First-principles data

Q: What does r²SCAN+rVV10 give for monoclinic K₂CdI₄ (P2₁/m)?
A: The cell volume per atom is 41.8 Å³/atom.

Q: What does DFT (r2SCAN) give for Mg5Au6Ga (Immm)?
A: The cell volume per atom is 17.3 Å³/atom.